Task: estimate the PET-OMat-S (machine-learned potential) result for FePtCo2Mn8 in Pm.
Answer: incompressibility 32 GPa

Q: What does DFT-r2SCAN give for the neutral point defect Ca_Ti in CaTi2Ir2 in I4/mmm (25-atom simulation cell)?
A: The DOS within ~0.4 eV of EF is 0.661 states/eV per atom.